Computed values

compound & symmetry & case & method & remark & result \\
\hline
CaZnF4 & I41/a & (001) surface, 8.4 Å film & LDA & doubtful: it includes the strain energy of another functional's geometry & surface energy 0.7 J m⁻² \\
V₂HfSi & Fm-3m, No. 225 & (110) slab, 8.6 Å film & PBEsol & doubtful & ⟨dNN⟩ 2.536 angstrom; separation of the film's two opposite outermost atomic planes 8.141 angstrom; separation of the closest pair of atoms 2.414 angstrom \\
β-silicon nitride & - & C incorporated on the N sublattice (site 1 of 2), 1 in 16 & PBEsol & - & theoretical gap between the highest occupied and lowest unoccupied levels 0.190 eV \\
HfSeTe & P3m1, No. 156 & atomically thin sheet, 5 layers & PBE+D3(BJ) & - & near-Fermi-level density of states (DOS, window half-width ≈ 0.2 eV) 0.217 states/eV per atom \\